First-principles data

Q: What does r²SCAN give for V_{Hf}^{×} (6-fold site) in Hf3Ge2 (P4/mbm) (30-atom host supercell)?
A: The DOS within ~0.4 eV of EF is 0.605 states/eV per atom.

Task: estimate the PBE0@PBE result for a two-dimensional (2D) nanosheet of PbF4 (I4/mmm) (3L) (remark: doubtful: the k-points may have missed a band edge, or a crossing of bands).
Answer: calculated band gap 5.02 eV

Task: estimate the HSE06@PBE result for ZrCl4 (P2/c).
Answer: calculated band gap 5.18 eV

Q: What does GGA-PBEsol give for SnGe2Si3N8 (C2/m)?
A: The calculated widest DOS gap near the Fermi level EF is 1.235 eV and the calculated HOMO-LUMO energy gap ΔEHL is 1.235 eV.

Task: estimate the GGA-PBE result for the (11-20) face of In4GaSb5 (R3m) (film 9.3 angstroms in thickness).
Answer: mean nearest-neighbor separation 2.806 Å, extent of the slab's atomic coordinates along the surface normal 7.716 Å and smallest interatomic separation 2.670 Å

Task: estimate the GGA-PBE result for a (11-20) thin film of TaNbSi (~8 Å thick).
Answer: DOS within ~0.2 eV of EF 0.824 states/eV per atom

Task: estimate the GGA-PBE result for As substituting for P (next to 4 Si) in CuSi2P3 (P3m1) (1 in 12).
Answer: substitutional energy 0.35 eV

Q: What does GGA-PBE give for the (100) face of AlNO4 (I-4) (film 6.9 angstroms in thickness)?
A: The valence band maximum below the vacuum level is 6.92 eV.

Task: estimate the r²SCAN result for Ag_{Mg} in C15 Mg2La (Fd-3m) (site fraction 1/16).
Answer: a 8.732 Å, avg. dopant–NN distance (6 neighbors) 3.007 Å and change in cell volume per atom -1.717 %

Task: estimate the GGA-PBEsol result for Al3InP2AsSb (Pmm2).
Answer: heat of formation -0.32 eV atom⁻¹

Q: What does r²SCAN give for the (001) surface of rock-salt RbF (Fm-3m) (17.2 Å film)?
A: The valence band maximum below the vacuum level is 6.05 eV.

Task: estimate the GGA-PBE result for a neutral Cu vacancy in Be4CuCd (F-43m) (24-atom cell, from the pure elements).
Answer: formation energy E_f 0.88 eV

Task: estimate the GGA-PBEsol result for a two-dimensional (2D) nanosheet of Bi2Sb4Te5Se4 (remark: doubtful).
Answer: electron affinity χ 4.73 eV

Task: estimate the WC result for the (001) face of rock-salt YBi (Fm-3m) (film 15.8 angstroms in thickness).
Answer: DOS within ~0.2 eV of EF 0.146 states/eV per atom

Q: What does GGA-PBE give for the (11-20) face of delafossite CuInO2 (R-3m) (film 6.7 angstroms in thickness)?
A: The valence band maximum below the vacuum level is 4.74 eV.

Task: estimate the rVV10 result for a two-dimensional (2D) nanosheet of GeBiInTe4 (R3m) (1 monolayer).
Answer: calculated lowest direct bandgap 0.696 eV

Task: estimate the GGA-PBE result for Ga_{Si} (site 2 of 2) in SnSi2Ge3 (P3m1) (site fraction 1/8).
Answer: DOS within ~0.4 eV of EF 0.118 states/eV per atom

Task: estimate the WC result for the (100) face of BaAl4 (I4/mmm) (film 11.3 angstroms in thickness).
Answer: DOS within ~0.2 eV of EF 0.427 states/eV per atom

Q: What does GGA-PBEsol give for InScN2 (P3m1)?
A: The a is 3.536 Å and the lattice constant c is 5.461 Å.

Task: estimate the PBE+D3(BJ) result for the (110) face of Cu (Fm-3m) (film 8.8 angstroms in thickness) (remark: doubtful: it includes the strain energy of another functional's geometry).
Answer: surface energy per unit area 2.46 J/m²
In the lab, Cu (Fm-3m) shows a mean surface energy of 1.725 J/m² (crystal-vapour).

Task: estimate the PBE+D3 result for Sb_{i}^{×} in AuCuSb (Pmm2) (24-atom host supercell).
Answer: DOS within ~0.4 eV of EF 0.349 states/eV per atom

Task: estimate the rev-vdW-DF2 result for a two-dimensional (2D) nanosheet of CdFeCl4 (C2/m) (2L).
Answer: DOS within ~0.2 eV of EF 0.649 states/eV per atom, spin polarization near the Fermi level -100 % and max. atomic spin moment ms 3.507 μB

Q: What does DFT-LDA give for the (100) face of GaAlAs2 (C2) (film 14.2 angstroms in thickness)?
A: The valence band maximum below the vacuum level is 5.17 eV.

Q: What does GGA-PBEsol give for the (11-20) surface of Au2AlSn (P-6m2) (6.1 Å film)?
A: The mean nearest-neighbor separation is 2.637 Å, the extent of the slab's atomic coordinates along the surface normal is 4.541 Å and the smallest interatomic separation is 2.571 Å.